Calculated properties

| crystal | symmetry | case | observed | theory | remark | result |
|---|---|---|---|---|---|---|
| ordered Sc0.75In0.25N(110) surface | P4/mmm, tetragonal | 11.4 Å thick layer | - | GGA-PBE | - | ionisation energy 3.9 eV |
| GaCrS2Br2 | Pmm2, orthorhombic | two-dimensional (2D) nanosheet, 1 monolayer | - | rev-vdW-DF2 | - | electron affinity χ 5.6 eV |
| NbMoSSe3 | P3m1 | neutral Se vacancy (site 1 of 3), 24-atom cell | - | PBE+D3(BJ) | - | average outward breathing displacement of the defect's nearest neighbours 0.143 Å; maximum displacement of a host atom from its unrelaxed position 0.237 Å |
| α-Ta2C(10-10) surface | - | 8.0 Å thick layer | - | GGA-PBE | - | D(E) averaged from about 0.2 eV below to about 0.2 eV above E_F 0.781 states/eV per atom |
| Mg2PCl(11-20) surface | P3m1, trigonal | 5.9 Å thick layer | - | TPSS | - | calculated minimum direct band gap 1.369 eV |
| PbMgSSe | R3m | - | - | GGA-PBEsol | - | average volume per atom 23 Å³ per atom |
| SnSi7 | Cm | neutral Sn vacancy, 32-atom cell, Si-rich | - | GGA-PBEsol | doubtful | formation enthalpy 3.3 eV |
| Ga2In3P3As2 | Cm, monoclinic | neutral missing As atom (next to 3 Ga and 1 In), 30-atom host supercell, chemical potentials taken from the elemental phases | - | r2SCAN meta-GGA | - | formation enthalpy 3.5 eV |
| MoW2NbS8 | Pmm2, orthorhombic | neutral Nb antisite on the S site (next to 2 Mo and 1 W), 24-atom host supercell, chemical potentials taken from the elemental phases | - | PET-OMAD-S (machine-learned potential) | doubtful: it includes the strain energy of another functional's geometry | formation enthalpy 2.7 eV |
| fcc Co(110) surface | - | 6.2 Å thick layer | Co (Fm-3m): mean surface energy 1.95 J/m² (solid at melting point) | DFT-LDA | doubtful: it includes the strain energy of another functional's geometry | surface energy σ 3.1 J m-2 |
| Co3S4 | I41/amd, tetragonal | Ga atom occupying a Co lattice site (4-fold site), substituted fraction x = 1/12 | - | PET-OMat-S (machine-learned potential) | - | ΔE_sub -0.1 eV |
| ZnGaInO4 | R3m, rhombohedral | N atom occupying an O lattice site (next to 3 In and 1 Zn), substituted fraction x = 1/16 | - | GGA-PBE | - | cell length a 3.354 Å; cell length c 26.25 Å; mean dopant–neighbour distance over the 4 closest atoms 2.157 Å; relative change in volume per atom 0.390 % |
| body-centered cubic K(001) surface | - | 7.8 Å thick layer | K (Im-3m): mean surface energy 0.12 J/m² | AM05 | - | surface energy σ 0.1 J m-2 |
| VTiN2(110) surface | P4/mmm, tetragonal | 4.1 Å thick layer | - | GGA-PBEsol | - | average nearest-neighbor distance 2.019 Å; height difference between the highest and lowest nuclei in the film 2.221 Å; minimum interatomic distance 1.983 Å |
| CaIrO3-type MgNaF3 | - | - | - | PBEsol+D3(BJ) | - | electron effective mass m* 0.53 m_0 |
| Sc2AlInN4 | Cm | - | - | GGA-PBEsol | - | orientationally averaged electronic relative permittivity ε_r,∞ 8.700 |
| rock-salt TiN | Fm-3m, cubic | In atom occupying a Ti lattice site, substituted fraction x = 1/16 | - | GGA-PBE | - | ΔE_sub 6.0 eV |
| AlCuRu | Fmmm, orthorhombic | neutral missing Cu atom, 24-atom host supercell, chemical potentials taken from the elemental phases | - | r2SCAN+SOC | doubtful: it includes the strain energy of another functional's geometry | formation enthalpy 0.9 eV |
| 1T-TiSe2 | - | - | a = 3.54, c = 5.99 Å (CdI2 type (C6)) | PBE+D3(BJ) | - | cell length a 3.483 Å; cell length c 5.862 Å |
| PbHfZr2Si2O12 | C2, monoclinic | - | - | GGA-PBE | doubtful | hole effective mass (harmonic mean over directions) 3.755 m_0 |
| Ge7C | P3m1, trigonal | Bi atom occupying a Ge lattice site (site 2 of 7), 14.3% Bi doping | - | rVV10 | - | D(E) averaged from about 0.4 eV below to about 0.4 eV above E_F 0.352 states/eV per atom |
| GaIn3TeSe3 | Cm, monoclinic | - | - | PBE+D3 | - | calculated minimum direct band gap 0.292 eV |
| AgYCs2F6 | Fm-3m, cubic | - | - | r2SCAN+D3(BJ) | doubtful: it includes the strain energy of another functional's geometry | E_form -3.2 eV/atom |
| Cd2Sn2SSe3 | Pm, monoclinic | Ga atom occupying a Cd lattice site (next to 6 Se), 12.5% Ga doping | - | rev-vdW-DF2 | - | D(E) averaged from about 0.4 eV below to about 0.4 eV above E_F 0.174 states/eV per atom |
| rock-salt BaTe(110) surface | - | 4.9 Å thick layer | - | GGA-PBEsol | - | average nearest-neighbor distance 3.283 Å; height difference between the highest and lowest nuclei in the film 2.408 Å; minimum interatomic distance 3.283 Å |
| Ga3P2As(11-20) surface | P3m1, trigonal | 5.8 Å thick layer | - | GGA-PBEsol | - | electron affinity χ 5.0 eV |
| CuAuPtRu | Pmm2, orthorhombic | - | - | r2SCAN meta-GGA | doubtful | magnetic moment per atom 0.4 Bohr magnetons per atom |
| As4SeS5 | Cm | - | - | PBE+D3(BJ) | - | mean Se–neighbor distance (3 nearest neighbors) 2.585 Å; mean S–neighbor distance (3 nearest neighbors) 2.513 Å |
| NbP | I41md | (110) surface, 5.9 Å film | - | GGA-PBEsol | - | electron work function 3.9 eV |
| As2Se3 | P21/c, monoclinic | two-dimensional (2D) nanosheet, 1 monolayer | - | PBE+D3(BJ) | - | average nearest-neighbor distance 2.416 Å; separation of the outermost nuclei along the surface normal 2.974 Å; cell length a 4.187 Å; b lattice parameter 12.07 Å |
| Al2Ga3P3As2 | R3m, rhombohedral | - | - | GGA-PBE | doubtful | electron effective mass m* 0.38 m_0 |
| Sc2LuN3 | P-3m1, trigonal | - | - | GGA-PBE | doubtful: it includes the strain energy of another functional's geometry | E_form -1.9 eV/atom |